{"formula": "ordered Mg₀.₈Cd₀.₂Te(310)", "sg": "I4̄", "xc": "r2SCAN meta-GGA", "surface energy [J/m²]": 0.44}
{"formula": "CoLa₄O₈(021)", "sg": "Cmmm", "xc": "r2SCAN meta-GGA", "surface energy [J/m²]": 0.85}
{"formula": "ZrTa2B4", "sg": "Immm", "case": "(017) surface", "xc": "r2SCAN meta-GGA", "surface energy [J/m²]": 3.47}
{"formula": "ordered BeSnSb₀.₁₂₅As₁.₅P₀.₃₇₅(221)", "sg": "C2", "xc": "r2SCAN meta-GGA", "remark": "may be polar", "surface energy [J/m²]": 0.87}
{"formula": "Li3FeN2", "sg": "Ibam", "case": "(121) surface", "xc": "r2SCAN meta-GGA", "surface energy [J/m²]": 0.94}
{"formula": "Y2GaSe", "sg": "P63/mmc", "case": "(10-12) surface", "xc": "r²SCAN+rVV10", "surface energy [J/m²]": 0.84}
{"formula": "AlTiHf(0001)", "sg": "P6₃/mmc", "xc": "r2SCAN meta-GGA", "surface energy [J/m²]": 2.15}
{"formula": "NbSi(010)", "sg": "Cmcm", "xc": "r²SCAN+rVV10", "surface energy [J/m²]": 2.00}